Simulation summary

1. (11$\bar{2}$0)-oriented In$_3$GaTe$_4$ surface [R$\bar{3}$m, no. 166], t$_{film}$ = 4.3 Å: r2SCAN meta-GGA E$_{vac}$ − E$_{VBM}$ 5.42 eV
2. Zr$_2$ZnN [R$\bar{3}$m, no. 166]: r2SCAN meta-GGA unit-cell parameter a 3.278 Å, c 20.73 Å
3. IrPdGe2 [Pmn21]: optB88-vdW (remark: doubtful: it includes the strain energy of another functional's geometry) ΔH$_f$ -0.27 eV/atom
4. Ca$_2$Ru$_4$B$_2$SnSi$_3$ [I4mm, no. 107]: DFT-LDA ΔH$_f$ -0.52 eV/atom